{"compound": "Al-site S at the Σ11 (113) symmetric grain boundary ([1-10] tilt axis) of L12-type Al3Sc", "system": "1 solute atom per 1.11 nm²", "method": "r2SCAN meta-GGA", "remark": "not checked against measurements", "segregation energy from a substitutional site in bulk Al3Sc (negative if bound) (most stable site) [eV]": -1.01}